Simulation summary

Our DFT code (PBE, 216 sites) run on ClV (q = +1) with three back-site Sn atoms in zinc-blende SiC under applied strain components of −1.4%, +0.6% and −1% finished: D = 875.8 MHz, transverse zero-field splitting E = 25.4 MHz, A_iso(¹³C, C1) = 57.5 MHz, ¹³C hyperfine dipole–dipole term b at the C1 position = 20.4 MHz
VASP (PBE) run on NV⁻ colour centre in diamond with strain components (−0.5%, −0.5%, −0.5%) finished: D = 3041 MHz, transverse zero-field splitting E = 0.496 MHz, A_iso(¹³C, C1) = 98.3 MHz, ¹³C hyperfine dipole–dipole term b at the C1 position = 26.6 MHz